DFT results

At the r²SCAN+SOC level, a neutral Sn-on-Ag antisite defect (site 1 of 3) in Ag3In4Sn (P3m1) (32-site supercell) shows a density of states within about 0.4 eV of the Fermi level of 0.389 states/eV per atom. At the GGA-PBEsol level, YCu4As2 (P42/mnm) shows a density of states within about 0.4 eV of the Fermi level of 0.272 states/eV per atom, a shear modulus (Hill average) of 48.21 GPa, a Young's modulus (Hill average) of 127.8 GPa, an elastic constant C11 of 169.8 GPa, an elastic constant C12 of 106.4 GPa and an elastic constant C13 of 85.15 GPa. According to HSE06, the neutral N vacancy (next to 2 Mo and 4 Nb) in MoN2Nb (Pmma) (32-site supercell) has a density of states within about 0.4 eV of the Fermi level of 0.343 states/eV per atom. At the GGA-PBEsol level, W substituting for Pd in PdAl2 (Fm-3m) (1 in 16) (remark: doubtful) shows a density of states within about 0.4 eV of the Fermi level of 0.377 states/eV per atom. At the LDA level, Ge2InLa2 (P4/mbm) shows a density of states within about 0.4 eV of the Fermi level of 0.489 states/eV per atom. At the r²SCAN level, an Al-for-Ga substitution in Ga2SiV5 (I4/mcm) (Al doping level: 12.5%) shows a density of states within about 0.4 eV of the Fermi level of 0.556 states/eV per atom. According to r²SCAN, HfMoGe (Pnma) has a density of states within about 0.4 eV of the Fermi level of 0.415 states/eV per atom. According to GGA-PBEsol, an As-for-Ge substitution in Cu4Ge2Mn3 (P-62m) (1 out of 6) has a density of states within about 0.4 eV of the Fermi level of 0.600 states/eV per atom, a spin polarisation near the Fermi level of -28.90 % and a largest spin moment on one atom of 3.055 μB. According to GGA-PBEsol, an In-for-Sn substitution (9-fold site) in NiSn5Y3 (P31m) (1 out of 15) has a density of states within about 0.4 eV of the Fermi level of 0.599 states/eV per atom. According to mBEEF, CsCl-type CoSi (Pm-3m) has a density of states within about 0.4 eV of the Fermi level of 0.485 states/eV per atom, a spin polarisation near the Fermi level of -61.25 % and a largest spin moment on one atom of 0.941 μB. According to HSE06, a S-for-Te substitution (site 1 of 3) in Pt2Te3 (R-3m) (S doping level: 4.17%) has a density of states within about 0.4 eV of the Fermi level of 0.234 states/eV per atom. According to r²SCAN+SOC, a neutral W-on-Rh antisite defect (site 1 of 2) in MgRh6W (P4/mmm) (32-site supercell) has a density of states within about 0.4 eV of the Fermi level of 0.761 states/eV per atom. At the HSE06 level, a Br-for-Te substitution (site 2 of 2) in scandium monotelluride (P63/mmc) (1 out of 16) shows a density of states within about 0.4 eV of the Fermi level of 0.514 states/eV per atom. At the HSE06 level, a Bi-for-Cu substitution in CaCu2O3 (Pmmn) (1 out of 16) shows a density of states within about 0.4 eV of the Fermi level of 0.199 states/eV per atom. At the r²SCAN level, AuBaMg2Zn (I4mm) shows a density of states within about 0.4 eV of the Fermi level of 0.621 states/eV per atom. At the GGA-PBEsol level, Au4Cd6NiPt (I4/mmm) shows a density of states within about 0.4 eV of the Fermi level of 0.352 states/eV per atom and an energy of mixing from Cd3PtAu2 and Cd3NiAu2 in the P4/mmm structure of 0.488 meV/atom.